Simulation summary

We ran DFT-r2SCAN on Y2Cu2Bi (P4/mbm, no. 127) and found that its electrons per atom (filled shells, Y 4d) is 2.1, its band centre from the Fermi level (filled shells, Y 4d) is -2.15 eV, its electrons per atom (filled shells, Cu 3d) is 9.7, its band centre from the Fermi level (filled shells, Cu 3d) is -3.32 eV, its electrons per atom (filled shells, Bi 6s) is 1.7 and its band centre from the Fermi level (filled shells, Bi 6s) is -11.46 eV.
We ran r2SCAN with spin–orbit coupling on Fe2NiB2 (P4/mbm, no. 127) and found that its magnetic anisotropy constant is -0.51 MJ/m³, its magnetic anisotropy energy is -0.045 meV per magnetic atom and its spin magnetisation is 1.34 T.
When B2 ScAu is calculated with DFT-r2SCAN (remark: metallic, and in good metals electrons carry most of the heat), the bulk over shear modulus is 2.79, the longitudinal sound speed is 4.08 km/s, the transverse sound speed is 2.01 km/s, the mean sound speed is 2.26 km/s, the Debye temperature is 250 K and the minimum lattice thermal conductivity is 0.62 W/(m K).
We ran DFT-r2SCAN on Mg4Ni3Rh (R-3m, no. 166) and found that its field gradient Vzz (Rh) is -0.92 ×10²¹ V/m² and its field gradient's asymmetry (Rh) is 0.00.